DFT results

Formula  Space group  System  Method  Atomic volume [Å³ per atom]
ZnPd2Cu  Fm-3m, cubic  (110)-plane biaxial strain: -0.8%  DFT-r2SCAN  13
Pt2Si3  P6_3/mmc, hexagonal  -  PET-OMat-S (machine-learned potential)  16
Mo3PtGeSi3  P4mm, tetragonal  -  PET-MAD-S 1.6 (machine-learned potential)  14
Cd2MgHg2ZnS6  Cm, monoclinic  -  GAM  25
Sn6Si3Ge  R3m  -  PET-OMAD-S (machine-learned potential)  29
Ca3InO  Pm-3m, cubic  -  HSE12s  23
CaLa2Ga3  P4/mmm, tetragonal  +1.2% uniaxial deformation along [001]  DFT-r2SCAN  26
CaYS2  R-3m, rhombohedral  -  rev-vdW-DF2  22
Sr4O3  P-43m  -  MACE-MPA-0+D3(BJ) (machine-learned potential)  27
PtRh2Ga  Cmmm, orthorhombic  -  DFT-PBEsol  14
HfSe  I41md  -  LAK  20
FeNi2Te4  C2/m, monoclinic  (001)-plane biaxial strain: +2%  r2SCAN+rVV10  20